## an As vacancy near the interface of Al2O3 on In0.5Ga0.5As(110), 0.6 Å into the In0.5Ga0.5As from interface 1, the upper (110) face of In0.5Ga0.5As against Al2O3, at a site bonded to 1 Al + 2 Ga + 1 In
HSE results
remark: one site in one model; one charge is only metastable; this method missed its lab check
transition level above valence band of In0.5Ga0.5As (+3/+2): -0.06 eV
transition level below conduction band of In0.5Ga0.5As (+3/+2): 0.58 eV
transition level above valence band of amorphous Al2O3 (+3/+2): 4.04 eV
transition level below conduction band of amorphous Al2O3 (+3/+2): 1.40 eV
transition level above valence band of In0.5Ga0.5As (+3/+1): -0.25 eV
transition level below conduction band of In0.5Ga0.5As (+3/+1): 0.77 eV

## In vacancy near the pseudomorphic In<sub>0.5</sub>Ga<sub>0.5</sub>As/InP(001) interface, 0.8 angstroms inside the InP from interface 1, at a site with 2 As and 2 P bonds
HSE results
remark: one site in one model; a metastable level; a broken-symmetry spin state; this method missed its lab check
transition level above valence band of In0.5Ga0.5As (-1/-2): 0.20 eV
transition level below conduction band of In0.5Ga0.5As (-1/-2): 0.31 eV
transition level above valence band of InP (-1/-2): 0.67 eV
transition level below conduction band of InP (-1/-2): 0.66 eV